DFT results

## CdZn3 [Pmm2]
DFT-PBEsol results
remark: doubtful: it relaxed to a cell whose proportions differ from the given one's by over 8%
atomic volume: 15.3 A^3/atom

## ordered Sc0.5Al0.5N [P3m1], at 3 GPa
PET-OMat-S (machine-learned potential) results
atomic volume: 12.4 A^3/atom

## Cr3Fe3Sn2 [P-6m2], -1% uniaxial strain along [0001]
DFT-PBE results
atomic volume: 14.2 A^3/atom

## tetragonal Sr2MgWO6
LDA+U results
atomic volume: 11.8 A^3/atom

## TaWMoN3 [R3], +0.75% biaxial strain in the (0001) plane
DFT-PBE results
atomic volume: 10.6 A^3/atom

## GaAlO3 [R3m]
MACE-MPA-0 (machine-learned potential) results
atomic volume: 9.8 A^3/atom

## Hf2SiGe [C2/m]
DFT-r2SCAN results
atomic volume: 18.1 A^3/atom

## Fe6GaSn [P4/mmm], at 10 GPa
DFT-PBEsol results
atomic volume: 11.9 A^3/atom